Q: What does r2SCAN give for the (211) surface plane of orthorhombic Ga2O4V (space group Imma)?
A: The electron work function is 4.58 eV.

Q: What does r2SCAN give for the (40-1) surface plane of monoclinic Ge4Ir3 (space group C2/m)?
A: The electron work function is 4.44 eV.